First-principles data

crystal; symmetry; case; theory; result; experimental value
Zr₂NbC₃; P6₃/mmc; spin-orbit: if heavy; r2SCAN with the coupling to phonons; Sommerfeld coefficient γ in r2SCAN, with any correction for spin-orbit coupling 16.84 mJ/(mol K²); -
Mo₄Zn₅Ga₅; Cmmm; spin-orbit: if heavy; r2SCAN with the coupling to phonons; Sommerfeld coefficient γ in r2SCAN, with any correction for spin-orbit coupling 28.65 mJ/(mol K²); -
Ti₂VC₃; P6₃/mmc; spin-orbit: if heavy; r2SCAN with the coupling to phonons; Sommerfeld coefficient γ in r2SCAN, with any correction for spin-orbit coupling 17.25 mJ/(mol K²); -
LiB; R-3m; spin-orbit: if heavy; r2SCAN with the coupling to phonons; Sommerfeld coefficient γ in r2SCAN, with any correction for spin-orbit coupling 1.25 mJ/(mol K²); -
Ca3ZnAl2Si3; P-62m; spin-orbit: if heavy; r2SCAN with the coupling to phonons; Sommerfeld coefficient γ in r2SCAN, with any correction for spin-orbit coupling 9.40 mJ/(mol K²); -
TaNb₂Sn; P4̄m2; -; Eliashberg theory (on r2SCAN's linear response, with PBEsol's spin-orbit correction); "Sommerfeld coefficient γ in r2SCAN, with any correction for spin-orbit coupling 29.09 mJ/(mol K²); superconducting temperature by anisotropic Eliashberg theory in r2SCAN, with any correction for spin-orbit coupling 17.1 K; electron-phonon coupling λ 1.64; superconducting temperature by isotropic Eliashberg theory 16.8 K; spread of the superconducting gap over the Fermi surface in r2SCAN, with any correction for spin-orbit coupling 32 %; London penetration depth without defects in r2SCAN, with any correction for spin-orbit coupling 112 nm"; TaNb2Sn (Pm-3n): superconducting temperature 16.4 K
YTc₂Si; Cmcm; spin-orbit: if heavy; r2SCAN with the coupling to phonons; Sommerfeld coefficient γ in r2SCAN, with any correction for spin-orbit coupling 6.33 mJ/(mol K²); -
Rb₃KBa₂Cu₂; P3m1; spin-orbit: if heavy; r2SCAN with the coupling to phonons; Sommerfeld coefficient γ in r2SCAN, with any correction for spin-orbit coupling 17.94 mJ/(mol K²); -
Y3Co2B2N3; I4/mmm; -; r2SCAN with the coupling to phonons; Sommerfeld coefficient γ in r2SCAN, with any correction for spin-orbit coupling 5.56 mJ/(mol K²); -
Nb₄MoGaAl₂; I4/mcm; -; r2SCAN with the coupling to phonons; Sommerfeld coefficient γ in r2SCAN, with any correction for spin-orbit coupling 11.20 mJ/(mol K²); -
TiV₃Ge₂Si₆; C222; spin-orbit: if heavy; r2SCAN with the coupling to phonons; Sommerfeld coefficient γ in r2SCAN, with any correction for spin-orbit coupling 15.01 mJ/(mol K²); -
ScTi₄N₄; I4/m; spin-orbit: if heavy; r2SCAN with the coupling to phonons; Sommerfeld coefficient γ in r2SCAN, with any correction for spin-orbit coupling 9.02 mJ/(mol K²); -
Zr3BN; Cmcm; -; r2SCAN with the coupling to phonons; Sommerfeld coefficient γ in r2SCAN, with any correction for spin-orbit coupling 9.09 mJ/(mol K²); -
Mg₄B₄O; P3̄m1; spin-orbit: if heavy; r2SCAN with the coupling to phonons; Sommerfeld coefficient γ in r2SCAN, with any correction for spin-orbit coupling 7.89 mJ/(mol K²); -
Y₂InZrN₂; P6₃/mmc; spin-orbit: if heavy; r2SCAN with the coupling to phonons; Sommerfeld coefficient γ in r2SCAN, with any correction for spin-orbit coupling 4.59 mJ/(mol K²); -
Ba7O6; P-3m1; spin-orbit: if heavy; r2SCAN with the coupling to phonons; Sommerfeld coefficient γ in r2SCAN, with any correction for spin-orbit coupling 8.66 mJ/(mol K²); -
Ti₃Co₃BeB₂; P6̄2m; spin-orbit: if heavy; r2SCAN with the coupling to phonons; Sommerfeld coefficient γ in r2SCAN, with any correction for spin-orbit coupling 9.58 mJ/(mol K²); -
Li₂CuAlSi₂; P4̄m2; spin-orbit: if heavy; r2SCAN with the coupling to phonons; Sommerfeld coefficient γ in r2SCAN, with any correction for spin-orbit coupling 5.72 mJ/(mol K²); -
Nb₂MoSe; P4/nmm; spin-orbit: if heavy; r2SCAN with the coupling to phonons; Sommerfeld coefficient γ in r2SCAN, with any correction for spin-orbit coupling 13.46 mJ/(mol K²); -
VB₃; R3̄m; spin-orbit: if heavy; r2SCAN with the coupling to phonons; Sommerfeld coefficient γ in r2SCAN, with any correction for spin-orbit coupling 4.73 mJ/(mol K²); -
CrB-type vanadium monoboride; -; spin-orbit: if heavy; r2SCAN with the coupling to phonons; Sommerfeld coefficient γ in r2SCAN, with any correction for spin-orbit coupling 1.63 mJ/(mol K²); -
Zr₂Zn; I4/mmm; spin-orbit: if heavy; r2SCAN with the coupling to phonons; Sommerfeld coefficient γ in r2SCAN, with any correction for spin-orbit coupling 10.98 mJ/(mol K²); -
ScZrTc₃Ru; P6₃mc; spin-orbit: if heavy; r2SCAN with the coupling to phonons; Sommerfeld coefficient γ in r2SCAN, with any correction for spin-orbit coupling 15.63 mJ/(mol K²); -
La₃Rh₉SiB₅; P6̄m2; spin-orbit: if heavy; r2SCAN with the coupling to phonons; Sommerfeld coefficient γ in r2SCAN, with any correction for spin-orbit coupling 24.61 mJ/(mol K²); -